Computed values

formula & symmetry & case & functional & remark & result \\
\hline
La6PAs5 & C2/m & (010) surface, 6.5 Å film & HSE & - & density of states within about 0.2 eV of the Fermi level 0.351 states/eV per atom \\
LaIrAs2 & R-3m & (11-20) surface, 6.1 Å film & GAM & - & density of states within about 0.2 eV of the Fermi level 0.822 states/eV per atom \\
tetragonal C2 Hf1 Ta1(100) surface & P4/nmm & 8.0 Å thick film & LDA & - & density of states within about 0.2 eV of the Fermi level 0.322 states/eV per atom \\
Ti3Ag & P4/nmm & (100) surface, 8.6 Å film & HSE & - & density of states within about 0.2 eV of the Fermi level 0.645 states/eV per atom \\
orthorhombic Nb1 W2(100) surface & Cmmm & 8.0 Å thick film & HSE & - & density of states within about 0.2 eV of the Fermi level 0.646 states/eV per atom \\
orthorhombic In3 Mg2 Y1 & Cmmm & - & r²SCAN & - & density of states within about 0.2 eV of the Fermi level 0.397 states/eV per atom \\
tetragonal Cu1 Sc1 Zr4(110) surface & P4/mmm & 6.7 Å thick film & GGA-PBEsol & - & density of states within about 0.2 eV of the Fermi level 1.631 states/eV per atom \\
BaPd2Sb2 & P4/nmm & (100) surface, 9.4 Å film & HSE & - & density of states within about 0.2 eV of the Fermi level 0.392 states/eV per atom \\
tetragonal Au4 Cr1 Pd4(100) surface & I4/mmm & 8.4 Å thick film & r²SCAN & not the ground state & density of states within about 0.2 eV of the Fermi level 0.696 states/eV per atom; spin polarisation near the Fermi level 37.42 %; largest spin moment on one atom 3.571 μB \\
ZrNi5Al4 & P4/mmm & (110) surface, 8.2 Å film & r²SCAN & - & density of states within about 0.2 eV of the Fermi level 0.617 states/eV per atom \\
rhombohedral Mg1 N1 Zr2(11-20) surface & R3m & 4.9 Å thick film & r2SCAN+rVV10 & - & density of states within about 0.2 eV of the Fermi level 0.965 states/eV per atom \\
tetragonal Mg1 Pd2 Zr1(110) surface & P4/mmm & 9.1 Å thick film & HSE & - & density of states within about 0.2 eV of the Fermi level 0.485 states/eV per atom \\
SbAs2Se6 & C2/c & (110) surface, 15.8 Å film & HSEsol & doubtful & density of states within about 0.2 eV of the Fermi level 0.172 states/eV per atom \\
hexagonal As1 Hf1 Pd1 & P-62m & - & HSE & - & density of states within about 0.2 eV of the Fermi level 0.516 states/eV per atom \\
V6Mo & R-3 & - & r²SCAN & - & density of states within about 0.2 eV of the Fermi level 1.382 states/eV per atom \\
Y3Co2Sn3 & C2/m & - & AM05 & - & density of states within about 0.2 eV of the Fermi level 0.666 states/eV per atom \\
tetragonal Ag1 Ga5 Mg4(101) surface & P4/mmm & 6.0 Å thick film & r²SCAN & doubtful & density of states within about 0.2 eV of the Fermi level 0.300 states/eV per atom \\
tetragonal Au1 Ba2 O4(001) surface & I4/mmm & 6.4 Å thick film & HSE12s & - & density of states within about 0.2 eV of the Fermi level 0.047 states/eV per atom \\
tetragonal Cu4 Ni1(110) surface & I4/m & 11.9 Å thick film & HSE & - & density of states within about 0.2 eV of the Fermi level 0.277 states/eV per atom \\
HfCrN & P4/nmm & - & LDA & - & density of states within about 0.2 eV of the Fermi level 0.527 states/eV per atom \\
SrLaSi4 & I-4m2 & (100) surface, 8.7 Å film & HISS+SOC & - & density of states within about 0.2 eV of the Fermi level 0.346 states/eV per atom \\
tetragonal Fe1 Pt5 Zn4(101) surface & P4/mmm & 11.1 Å thick film & BEEF-vdW & - & density of states within about 0.2 eV of the Fermi level 0.441 states/eV per atom; spin polarisation near the Fermi level -29.21 %; largest spin moment on one atom 3.096 μB \\
Ta2WMoP4 & P-6m2 & (11-20) surface, 8.1 Å film & GGA-PBEsol & - & density of states within about 0.2 eV of the Fermi level 0.832 states/eV per atom \\
Fe2Ir & C2/m & (100) surface, 16.7 Å film & GGA-PBEsol & - & density of states within about 0.2 eV of the Fermi level 1.170 states/eV per atom; spin polarisation near the Fermi level 2.55 %; largest spin moment on one atom 2.831 μB \\
Rh3In & I4/mmm & (100) surface, 7.9 Å film & GGA-PBEsol & - & density of states within about 0.2 eV of the Fermi level 1.240 states/eV per atom \\
B19 MoRh & Pmma & - & r²SCAN & - & density of states within about 0.2 eV of the Fermi level 0.771 states/eV per atom; mean Fermi velocity 5.245 10⁵ m/s \\
tetragonal Mo1 Pt1(101) surface & P4/mmm & 9.0 Å thick film & GGA-PBEsol & - & density of states within about 0.2 eV of the Fermi level 0.994 states/eV per atom \\
rhombohedral Au2 Ba1 Mg1 & R-3m & - & HSE & - & density of states within about 0.2 eV of the Fermi level 0.435 states/eV per atom; mean Fermi velocity 7.093 10⁵ m/s \\
tetragonal Ag9 Cu1 & P4/m & - & r2SCAN+D3(BJ)-ATM+SOC & - & density of states within about 0.2 eV of the Fermi level 0.261 states/eV per atom \\
Y3Ag2Al & P-3m1 & (10-10) surface, 13.1 Å film & rev-vdW-DF2 & - & density of states within about 0.2 eV of the Fermi level 0.933 states/eV per atom \\
D019 WIr3 & P63/mmc & (0001) surface, 8.8 Å film & r2SCAN+rVV10 & - & density of states within about 0.2 eV of the Fermi level 0.688 states/eV per atom \\
cubic Al1 Mo2 Ti1(110) surface & F-43m & 11.0 Å thick film & r2SCAN+rVV10 & - & density of states within about 0.2 eV of the Fermi level 0.685 states/eV per atom \\